(112) Sc2Si surface (Pnma) / r²SCAN+rVV10 / electron work function 3.64 eV
(10-10) Al2Co3Si surface (P-3m1) / r²SCAN / electron work function 4.60 eV
(100) Mo3Y2Si4 surface (P21/c) / r²SCAN / electron work function 4.12 eV
(311) IrLi3 surface (Fm-3m) / r²SCAN / electron work function 2.64 eV
(110) MgTb2 surface (I4/mmm) / r²SCAN / electron work function 3.17 eV
(150) Tl4SrLi surface (Cmcm) / r²SCAN / electron work function 3.39 eV
Ti4TaC4 (C2/m), (201) surface / r²SCAN / electron work function 3.38 eV
(010) RuLaGe2 surface (P21/m) / r²SCAN / electron work function 3.75 eV
(30-31) D019 GaMn3 surface (P63/mmc) / r²SCAN / electron work function 4.28 eV
(100) IrZr2 surface (I4/mcm) / r²SCAN / electron work function 3.76 eV
(10-14) GaSrGe surface (P63/mmc) / r²SCAN+rVV10 / electron work function 3.52 eV
(210) ε-iron monosilicide surface (P213) / r²SCAN / electron work function 4.72 eV
(100) Ir4RbSb12 surface (Im-3) / r²SCAN / electron work function 4.33 eV
(010) Au2PtLa surface (C2/c) / r²SCAN / electron work function 4.56 eV
(100) BiPd2Ca2 surface (P4/mbm) / r²SCAN / electron work function 2.87 eV
(102) RhFeMn6 surface (P4/mmm) / r²SCAN / electron work function 3.91 eV
Ni3Si (Pm-3m), (110) surface, no spin / r²SCAN+rVV10 / electron work function 4.85 eV
(101) Sc5CO5 surface (C2/m) / r²SCAN / electron work function 1.83 eV
(001) Au11Sr3 surface (Immm) / r²SCAN / electron work function 3.37 eV
(02-21) Cd3Sc9O2 surface (P-3m1) / r²SCAN / electron work function 3.92 eV
(10-12) In2Ca surface (P63/mmc) / r²SCAN+rVV10 / electron work function 3.52 eV
(11-24) VScB4 surface (P6/mmm) / r²SCAN / electron work function 4.05 eV
HoRh3Ge7 (R-3c), (01-18) surface / r²SCAN+rVV10 / electron work function 4.55 eV
(111) V2BC surface (Cmcm) / r²SCAN / electron work function 4.45 eV
B2 ScRh (Pm-3m), (110) surface / r²SCAN / electron work function 3.99 eV
Mg2WPt9 (P4/mmm), (111) surface / r²SCAN / electron work function 4.88 eV
(10-14) molybdenum triboride surface (R-3m) / r²SCAN / electron work function 4.87 eV
(110) Al4Fe3Mn surface (P4/mmm) / r²SCAN / electron work function 4.50 eV
(150) Bi2Ca3O surface (Cmcm) / r²SCAN+rVV10 / electron work function 3.80 eV
(331) L21 MnNi2Si surface / r²SCAN / electron work function 4.31 eV
(112) SnInPd2Ba surface (P4/nmm) / r²SCAN / electron work function 3.42 eV
(010) Sc3As2Se surface (Immm) / r²SCAN / electron work function 3.40 eV